DFT results

amorphous InGaZnO$_{4}$ (a-InGaZnO$_{4}$), O atom (bonded to 1 Ga and 2 Zn; to 1 In, 1 Ga and 2 Zn without the defect; 3.49 Å from the defect) at interstitial H (charge -1; as H on metal; nearest metals Zn at 1.7 Å, Ga at 1.7 Å, Ga at 3.1 Å, In at 3.4 Å and In at 3.4 Å) / DFT (r2SCAN) (remark: such values missed their lab check; a learned potential made the glass; usually not the lowest form at this charge; includes a lasting rearrangement of the glass; the sign means little, as η is near 1) / ¹⁷O quadrupolar coupling constant C_Q: -2.74 MHz / EFG asymmetry parameter η: 0.98